| formula | system | functional | remark | result |
|---|---|---|---|---|
| Ag at the coincidence interface of Ru(0001) with N-terminated WC-type TaN(0001) | one solute atom per 1.01 nm², matched at 16:13 surface cells, rotated by 13.9°, TaN strained by 2.2% and 2.2% | r2SCAN meta-GGA | not checked against measurements; an idealized interface, with no sites tried inside the TaN; the fracture surfaces are metastable | fracture-surface segregation energy of a solute in Ru, from a bulk substitutional site to the Ru fracture surface, negative if bound -1.92 eV |
| Sn at the Ru(0001)/Si-terminated 3C-SiC(111) coincidence interface | A = 0.76 nm² per solute, coincidence lattice of 4:3 surface meshes, azimuthal rotation 30°, SiC strained by 1.4% and 1.4% | r2SCAN meta-GGA | not checked against measurements; an idealized interface, with no sites tried inside the SiC | fracture-surface segregation energy of a solute in Ru, from a bulk substitutional site to the Ru fracture surface, negative if bound -2.47 eV |
| Ag impurity at the (20-21) symmetric tilt boundary with [1-210] tilt axis in hexagonal close-packed Ru | 1 solute atom per 0.72 nm² | r2SCAN meta-GGA | not checked against measurements; the host has moments that may be an artifact | free surface segregation energy E_seg (bulk Ru substitutional reference, most stable site on either fracture surface, exothermic negative) -2.21 eV |